Computed values

According to r²SCAN+rVV10, the etch step *TiI2 + *I → TiI3(g) (the Ti is an adatom, and takes I from the terrace) on Ti(0001) with 3.4 I per nm² on its terrace (1.19 nm² cell) (remark: r2SCAN+rVV10's magnetism here may be an artefact; the saddle may be that of another motion) has a Ti-I separation at the saddle point (bond formed in the reaction) of 2.90 Å, a Ti-I interatomic distance at the saddle point, shorter of two bonds the reaction breaks of 4.05 Å, a Ti–I distance at the saddle point, longer of two bonds broken by the reaction of 4.05 Å and a lower bound on the barrier's imaginary frequency along the reaction coordinate at the transition state of 20 1/cm.